First-principles data

Calculations on the (110) facet of Cl₄Th [I4₁/amd] (film 11.9 angstroms in thickness) with HSEsol yield a VBM depth below vacuum of 9.13 eV.
Calculations on the (100) facet of NbO₄Ti [I4̄m2] (film 5.9 angstroms in thickness) with DFT (r2SCAN) (remark: doubtful) yield a degree of spin polarisation around EF of 35.30 %.
Calculations on a Hf-for-Ti substitution (Hf_Ti) in a sheet of Se₂Ti (1/12 substitution) with MACE-MPA-0 (machine-learned potential) yield a substitutional energy of -0.63 eV.
Calculations on Bi2SeSI2 [Pmc21] with AM05 (remark: doubtful: it relaxed to a cell whose proportions differ from the given one's by over 8%) yield an electron effective mass of 0.45 m_0.